Calculated properties

Sc3Co6ZnIn2 (space group C2/m)
functional: GGA-PBEsol
lowest optical phonon at the zone centre (negative if imaginary): 75.88 cm⁻¹